DFT results

| crystal | symmetry | system | method | cleaving energy [J/m^2] |
|---|---|---|---|---|
| FePb2C6N6 | P-3 | sheet, 2 layers | r²SCAN+rVV10 | 0.83 |
| Hf2Zr3S7Se3 | Cm | sheet, 1 layer | r²SCAN+rVV10 | 0.29 |
| Hf3TiBi4 | Pmmn | sheet, 1 layer | rVV10 | 0.53 |
| 1T-palladium diselenide | P-3m1 | 2D sheet, 3 layers | rVV10 | 0.79 |